With r2SCAN+rVV10//rev-vdW-DF2, we obtain for the reaction SiH(CH3)3* → SiH(CH3)2* + CH3* on Mo(110) precovered with 4.5 N(CH3)2 per nm² (1.12 nm² cell) (remark: the same calculation in rev-vdW-DF2 missed its lab check on clean surfaces' barriers; the layer rearranges into a higher form than its reference, and a lower one may exist; the barrier may be too low, as DFT didn't follow the whole path) a forward activation barrier from the adsorbed reactant of 2.05 eV and a transition-state energy relative to the gas-phase reactant of 1.68 eV.
With RPBE//rev-vdW-DF2, we obtain for the reaction Co(tmeda)Cl2* → Co(CH3N(CH2)CH2CH2N(CH3)CH3)Cl2* + H* on Si-terminated CoSi2(111) precovered with 8.1 Cl per nm² (1.49 nm² cell, tmeda: tetramethylethylenediamine) (remark: the surface itself rearranges; the barrier may be far too high, as the path may not begin at the reactant's lowest pose) a forward activation barrier from the adsorbed reactant of 3.51 eV.
Calculations on the reaction Cu(cyclo[CCH2CH2CHCHCH2CH2CH])* → Cu* + cyclo[CCH2CH2CHCHCH2CH2CH]* on Al/Cu-terminated θ-CuAl2(101) with r2SCAN+rVV10//rev-vdW-DF2 (remark: the same calculation in rev-vdW-DF2 missed its lab check; the saddle has no imaginary mode on a rigid slab; the saddle is mainly another motion than the bond's breaking) yield a forward activation barrier from the adsorbed reactant of 0.19 eV.
Calculations on the reaction Ru(acac)2(CO)2* → Ru(acac)2(CO)* + CO* on Ru(10-11) (acac: acetylacetonate) with rev-vdW-DF2 (remark: this method missed its lab check) yield a forward activation barrier from the adsorbed reactant of 0.15 eV and a transition-state energy relative to the gas-phase reactant of -4.42 eV.
Calculations on the bond-breaking step CH<sub>3</sub>CH(CH<sub>3</sub>)OH* → CH<sub>3</sub>CH(CH<sub>3</sub>)O* + hydrogen adatom on iridium (111) with a preadsorbed CO density of 7.8 nm⁻² (1.03 nm² cell) with rev-vdW-DF2 (remark: this method missed its lab check on clean surfaces' barriers; the layer rearranges into a higher form than its reference, and a lower one may exist) yield a forward activation barrier from the adsorbed reactant of 0.77 eV and a TS energy shift, covered minus clean surface, gas-referenced of 0.42 eV.
Calculations on the decomposition of the HCl adsorbate to Cl and H adatoms on mixed Al/Ru-terminated RuAl(110) with rev-vdW-DF2 (remark: this method missed its lab check; the saddle is mainly another motion than the bond's breaking) yield a forward activation barrier from the adsorbed reactant of 0.01 eV and a transition-state energy relative to the gas-phase reactant of -0.40 eV.
With r2SCAN+rVV10//rev-vdW-DF2, we obtain for the reaction NiCp2* → Ni(cyclo[CCHCHCHCH])(Cp)* + H* on Ni/Si-terminated NiSi(111) precovered with 5.2 CH3 per nm² (1.54 nm² cell) (remark: the same calculation in rev-vdW-DF2 missed its lab check on clean surfaces' barriers; the barrier may be too high, as the path starts above the reactants' lowest state; the layer rearranges into a higher form than its reference, and a lower one may exist) a forward activation barrier from the adsorbed reactant of 1.42 eV, a transition-state energy relative to the gas-phase reactant of 1.04 eV and a TS energy shift, covered minus clean surface, gas-referenced of 1.89 eV.
Calculations on the transfer of one bromine atom from ScBr<sub>3</sub>* to the surface, leaving ScBr<sub>2</sub>*, on Al/Sc-terminated Al<sub>3</sub>Sc(111) at an initial coverage of 16.4 Al* per nm² (1.16 nm² cell) with RPBE//rev-vdW-DF2 (remark: the surface itself rearranges; the barrier may be too high, as the path starts above the reactants' lowest state) yield a forward activation barrier from the adsorbed reactant of 0.93 eV.
Calculations on the reaction CF3C(O)2CC(CF3)O* → CF3C(O)CC(CF3)O* + O* on Rh(100) with RPBE//rev-vdW-DF2 yield a forward activation barrier from the adsorbed reactant of 0.17 eV.
Calculations on AlBr<sub>3</sub>* → AlBr<sub>2</sub>* + Br* on the Al-terminated D0₂₃ ZrAl<sub>3</sub>(110) surface with r2SCAN+rVV10//rev-vdW-DF2 (remark: the same calculation in rev-vdW-DF2 missed its lab check) yield a forward activation barrier from the adsorbed reactant of 0.04 eV and a transition-state energy relative to the gas-phase reactant of -2.43 eV.
With r2SCAN+rVV10//rev-vdW-DF2, we obtain for the reaction hfac* → CF2C(O)CHC(CF3)O* + F* on Al/Cu-terminated η2-CuAl(001) (axes b < c < a) (hfac: hexafluoroacetylacetonate) (remark: the same calculation in rev-vdW-DF2 missed its lab check; the top lies below the separated reactants or products) a forward activation barrier from the adsorbed reactant of -0.02 eV.
Calculations on CH<sub>2</sub>CHCH<sub>2</sub>* scission to CH<sub>2</sub>CHCH* + H* over Ni-terminated δ-phase Ni<sub>2</sub>Si (100) (lattice axes b < a < c) carrying 5.7 preadsorbed SiCl per nm² (1.05 nm² cell) with RPBE//rev-vdW-DF2 (remark: the layer rearranges into a higher form than its reference, and a lower one may exist) yield a forward activation barrier from the adsorbed reactant of 1.42 eV, a reverse activation energy relative to the separately adsorbed products of 0.80 eV and a TS energy shift, covered minus clean surface, gas-referenced of 1.01 eV.